Simulation summary

DFT (LDA) predicts that Hf<sub>2</sub>Si [I4/mcm] has a formation energy per atom of -0.8 eV atom⁻¹. In the lab, it shows a formation enthalpy of -190 kJ/mol (298 K).
DFT-PBEsol gives Cu3In [Fm-3m] a formation energy per atom of 0.0 eV atom⁻¹.
TM predicts that Zn<sub>5</sub>CuSiO<sub>8</sub> [Immm] (remark: doubtful: it includes the strain energy of another functional's geometry) has a formation energy per atom of -1.5 eV atom⁻¹.
AM05 gives TaW<sub>2</sub>Ga [Ama2] (remark: doubtful: it includes the strain energy of another functional's geometry) a formation energy per atom of -0.1 eV atom⁻¹.
DFT-r2SCAN gives CsCaBiBr6 [P-31c] a formation energy per atom of -1.7 eV atom⁻¹.
DFT-r2SCAN gives Ca<sub>4</sub>Ti<sub>3</sub>O<sub>10</sub> [I4/mmm] a formation energy per atom of -3.4 eV atom⁻¹. As measured, Ca4Ti3O10 (Pbca) has a formation enthalpy of -5664.7 kJ/mol (298 K).
OFR2 gives TaIr<sub>3</sub> [R-3m] a formation energy per atom of -0.7 eV atom⁻¹.
DFT (LDA) predicts that Y<sub>2</sub>Co<sub>5</sub>As<sub>2</sub> [P4/mmm] has a formation energy per atom of -0.4 eV atom⁻¹.